Computed values

DyFe₂Al (P3̄m1, no. 164)
functional: r2SCAN meta-GGA
remark: 4f moments left out
maximum atomic magnetic moment μ_max: 2.68 μ_B
μ_0M_s: 0.75 T
absolute value of the spin polarization at EF: 19 %
energy of the lowest non-ferromagnetic order relative to the ferromagnetic state: 13 meV per magnetic atom

KAlTe2 (I4/mcm)
functional: HSE06+D3
ΔHf: -0.93 eV per atom

beta′-MoO₃, neutral vacant O site (VO)
functional: r2SCAN meta-GGA
net moment change per monovacancy (ΔM_vac): 0.00 μ_B

zircon-type ScAsO₄
functional: HSE06 hybrid DFT
calculated bandgap energy: 6.04 eV

ScZr₄N₅ (I4/m, no. 87), (310) facet
functional: r2SCAN meta-GGA
surface formation energy: 1.58 J/m2

PrNi (Cmcm, no. 63)
functional: r2SCAN, from the Fermi surface
average plasma frequency ωp: 4.33 eV

Ga₈As₇P (F4̄3m, no. 216), Ga self-interstitial (Gaᵢ)
functional: the study of a defect in DD-RSH-CAM (in r2SCAN's lattice)
distance of the deepest charge transition level from the closer band edge, calculated with DD-RSH-CAM: 0.07 eV

Cd3In2Se6 (R3)
functional: r2SCAN meta-GGA
ΔHf: -0.73 eV per atom